According to LAK + Boltzmann transport with a constant relaxation time, hexagonal KHgAs [No. 194] (r2SCAN-relaxed structure) (remark: the same calculation in r2SCAN missed its lab check on Hall coefficients for a constant mean free path; without dispersion, so weakly bound layers or chains may lie too far apart; its Fermi surface is small, so slight doping could change this greatly; it has a gap, or nearly one, in some functional, so may be no metal; the mean Hall coefficient's sign depends on the scattering that is assumed; may not be converged; so anisotropic that a polycrystal's value can lie far from the mean) has an ordinary weak-field Hall coefficient at 295 K (negative if electron-like) (field along a) of -392 ×10⁻¹⁰ m³/C, an ordinary weak-field Hall coefficient at 295 K (negative if electron-like) (field along c) of -1350 ×10⁻¹⁰ m³/C and an ordinary weak-field Hall coefficient at 295 K (negative if electron-like) (averaged over directions) of -712 ×10⁻¹⁰ m³/C.
At the r²SCAN+rVV10//PBE0-D3(BJ) level, the gas-phase reaction CH2CHC(O)CHCHCCH → CHCCHCHCO + CH2CH (remark: not checked against measurements) shows a reaction enthalpy at 298 K of 328.8 kJ/mol.
At the r²SCAN-D4/SMD//B3LYP-D4 level, Si-H bond cleavage in SiH2(GeH3)-H (SiGe cluster model) by aqueous HF (with 3 extra explicit water molecules and 1 M etchant, via an associative route) (remark: this method missed its lab check) shows a Gibbs energy of the reactant complex relative to the separated reactants (25 °C) of 27.0 kJ/mol, a Gibbs energy of the intermediate relative to the separated reactants (adduct, 25 °C) of 70.6 kJ/mol, a Gibbs energy of the second transition state relative to the separated reactants (Si-H breaks and H transfer, 25 °C) of 69.8 kJ/mol and a Gibbs energy of the product complex relative to the separated reactants (25 °C) of -30.6 kJ/mol.
At the HSE level, a W interstitial in 4H-SiC (4H polytype, charge +1, spin 1/2, about C3v symmetry, nucleus: W with 6 C at 2.19 to 2.31 Å and 6 Si at 2.21 to 2.55 Å, part of the defect and with the most spin) (remark: transition-metal guests' couplings missed their lab check; the orbital term is left out, and may be large; the isotropic part lacks core polarization; in a test radical the isotropic part was over 25% off the all-electron value) shows an axial ¹⁸³W hyperfine coupling b (A∥ = a + 2b) of 17.6 MHz.
According to HISS, an O vacancy in amorphous In-Ga-Zn oxide (In:Ga:Zn = 1:1:2) (162-atom sample no. 8, Fermi level at the conduction band minimum, against ½O2) (remark: a learned potential made the glass; not checked against measurements) has a formation energy at the most stable site (charge +2) of 3.55 eV and a formation energy at the most stable site (charge 0) of 2.85 eV.
At the r²SCAN-D4//ωB97X-D3(BJ) level, the gas-phase dissociative electron attachment e⁻ + Hf(iPr)Cl3 → HfCl3⁻ + iPr (remark: not checked against measurements) shows a thermochemical threshold energy at 0 K of 1.71 eV.
According to DFT-LDA, wurtzite ZnO alloyed with Cd at 25% of the cation sites (relaxed lattice parameters and positions (zero stress), one Zn36Cd12O48 SQS, no configurational averaging) (remark: not checked against measurements; the gap is narrow, which makes responses unsure) has a static permittivity perpendicular to c (at fixed strain) of 11.27 and a static permittivity along c (at fixed strain) of 11.80.
According to PBEsol on r²SCAN geometries, Ag diffusing by the vacancy mechanism in hexagonal Ti2AlC [No. 194] (substitutional on the Al site, paired with V_Al) (remark: the same calculation in r2SCAN missed its lab check) has an activation energy of diffusion at a fixed vacancy concentration of 0.74 eV.
At the HSE level, Ge incorporated on the Si sublattice complexed with P incorporated on the Si sublattice in quartz (SiO2) [No. 154] (charge 0, spin 1/2, about C1 symmetry, nucleus: O with 1 Si at 1.61 Å and 1 Ge at 1.83 Å, 1.83 Å from the atom with the most spin) (remark: this charge is never the stable one) shows an isotropic ¹⁷O hyperfine coupling a of -92.4 MHz, an axial ¹⁷O hyperfine coupling b (A∥ = a + 2b) of -30.9 MHz, a net spin on the atom (in its Voronoi cell) of 0.178 electrons, a net s spin on the atom (in its PAW sphere) of 0.011 electrons and a net p spin on the atom (in its PAW sphere) of 0.147 electrons.
At the DD-PBE0 on HSE06 geometries level, a H interstitial complexed with a H interstitial in rutile (TiO2) (spin-1/2 center with charge +1 and roughly C1 symmetry) (remark: this charge is never the stable one) shows a net spin on all the H atoms of 0.00 electrons, a net spin on all the O atoms of 0.04 electrons and a net spin on all the Ti atoms of 0.96 electrons.
At the r²SCAN+rVV10//rev-vdW-DF2 level, SiF3 adsorbate on Mo3Si(110), Si-terminated (remark: the same calculation in rev-vdW-DF2 missed its lab check) shows a formation energy (against HF(g), SiH4(g) and H2(g)) of -4.83 eV.
At the PBE0-D3(BJ)//ωB97X-D3(BJ) (ωB97X-V for some structures) level, the gas-phase oxidative addition Ru(cymene) + HI → RuH(cymene)I (cymene: p-cymene) (remark: the same calculation in ωB97M-V missed its lab check on activation energies) shows an activation enthalpy at 298 K (from separated reactants, triplet path) of -72.5 kJ/mol.
At the r²SCAN level, TaN [Fm-3m] (in tension along [111], other stresses relaxed) (remark: in r2SCAN the structure is unstable, or nearly so, even before it's strained) shows a transverse strain (along [1-10], at 45% tensile strain) of -8.4 %, a transverse strain (along [1-10], at 47.5% tensile strain) of -8.5 %, a transverse strain (along [1-10], at 50% tensile strain) of -8.6 %, a transverse strain (along [1-10], at 52.5% tensile strain) of -8.7 %, a transverse strain (along [1-10], at 55% tensile strain) of -8.7 % and a transverse strain (along [1-10], at 57.5% tensile strain) of -8.8 %.
At the harmonic transition-state theory on optB88-vdW//rev-vdW-DF2 level, I abstraction from adsorbed SiI3OC(CH3)(CHC(CH3)(O)), giving SiI2OC(CH3)(CHC(CH3)(O))* + I*, on Ni/Si-terminated NiSi(111) (remark: the same calculation in rev-vdW-DF2 missed its lab check on barriers; a lower, chelated state may have been missed; the barrier may be too low, as DFT didn't follow the whole path) shows a log10 of the forward rate constant in s⁻¹ (200 °C) of 11.5, a log10 of the forward rate constant in s⁻¹ (300 °C) of 11.7 and a log10 of the forward rate constant in s⁻¹ (400 °C) of 11.8.
At the GGA-PBEsol level, rutile TiO2 with 1 Mg for Ti and 1 O vacancy in 8 formula units (lowest arrangement found, (101) film clamped to the lattice of RuO2, space group P1, the ideal rutile cell's axes, single domain at 0 K and fixed strain) (remark: the same calculation in r2SCAN+rVV10 missed its lab check; for one orientation of the dopants; the cell is polar, so this may be a frozen ferroelectric's response; undoped rutile TiO2 comes out much too soft) shows a mean static permittivity of 77.8, a static permittivity normal to the film of 91.6, a static permittivity along a of 66.1, a static permittivity along b of 62.4 and a static permittivity along c of 105.
According to RPBE//rev-vdW-DF2, CH2NC on Mo(111) (remark: the same calculation in rev-vdW-DF2 missed its lab check) has a formation energy (against CH4(g), NH3(g) and H2(g)) of 3.08 eV.
According to ωB97M-V/SMD//B3LYP-D4 with no outer waters and a literature proton hydration energy, the dissociation of [Sb(OH)4(H2O)2]⁺ into [Sb(OH)5(H2O)] and H⁺ in aqueous solution (remark: this method missed its lab check; the method's mean absolute error on like measurements is 4.1 log units) has a pKa at 25 °C of -6.5 and a standard Gibbs energy of reaction at 25 °C of -37.2 kJ/mol.
According to r²SCAN, O-deficient orthorhombic Pca2_1 Hf0.75Zr0.25O2 with uncompensated vacancies on 1.56% of the O sites (zero external stress, one Hf24Zr8O63 SQS supercell, one domain, index 1 for the long axis and 3 for the polar axis, pointing along P relative to fluorite) (remark: not checked against measurements) has an elastic constant C44 of 94 GPa, an elastic constant C55 of 90 GPa and an elastic constant C66 of 132 GPa.
According to PBEsol ΔSCF on r²SCAN+rVV10 geometries, a Zr atom (in C6H18N3Zr; bonded to 3 N, and to 3 O of the surface) of reacted Zr(NMe2)4 (split into C6H18N3Zr (on O and Zr) and C2H6N (on Zr)) on clean monoclinic ZrO2(-111) surface (surface concentration Γ = 0.75 nm⁻²) (remark: not checked against measurements; other products may be lower; less sure for a transition metal in a compound) has a core-level Zr 3d5/2 binding-energy shift (relative to Zr bonded to 4 N in gaseous Zr(NMe2)4) of 0.93 eV.
According to r²SCAN+rVV10, the reaction Cl(g) + H* → HCl(g) (abstraction by a radical) at a surface Si atom on H-covered Si(001)-2×1 (cell cross-section 2.36 nm² parallel to the surface) (remark: the path is probably at a poor site) has a zero-point correction to the reaction energy (from the separated reactants to the separated products) of -0.03 eV.
At the r²SCAN level, an In atom (bonded to 5 O; 3.57 Å from the defect) at an O vacancy holding one H (charge -1; as H on metal; the missing O was bonded to 2 In and 1 Zn; nearest metals In at 2.0 Å, In at 2.1 Å, Zn at 2.7 Å, Zn at 3.5 Å and In at 3.6 Å) in amorphous InGaZnO4 of low density (5.53 g/cm³) (remark: not checked against measurements; a learned potential made the glass; it may ionize in a larger cell; metals trap two of the electrons, and in HSE06 such forms are almost never as stable as charge +1; without the cell's charged background, about 0.2 eV higher per unit of positive charge; with the core hole its sign may differ) shows an initial-state In 1s binding-energy shift (relative to its element's mean in the defect-free film) of 0.26 eV and an initial-state In 1s binding-energy shift (relative to the same atom without the defect) of -0.27 eV.
At the RPBE//r²SCAN+rVV10 level, the reaction SiH2Cl2(g) → SiHCl2* + H* (dissociative adsorption) at two neighbouring rebonded atoms at a step's foot (bare Si and bare Si) on clean Si(001)-2×1 with rebonded SB steps (4.73 nm² cell) (remark: not checked against measurements; the steps were kept buckled, though a level form with spins is lower in some methods) shows an adsorption energy before reaction (negative if bound) of 0.16 eV.
At the r²SCAN-D4/SMD//B3LYP-D4 level, the aqueous cleavage of the P-O bond of [PH(O)2-OCH2CH3]⁻ by acid hydrolysis with H3O⁺ (3 further explicit waters, etchant at 1 mol/L, direct path with no adduct) (remark: this method missed its lab check) shows a Gibbs energy barrier at 25 °C (largest rise from the reactants or any minimum reached first) of 108.0 kJ/mol and a log10 of the Eyring rate per bond in s⁻¹ (25 °C, 1 mol/L of etchant) of -6.1.
According to r²SCAN+rVV10, Cr substituting for N in free-standing single-layer h-BN (remark: depends on the cell's size; not checked against measurements) has a formation energy when neutral (from bcc Cr and N2 gas) of 9.72 eV.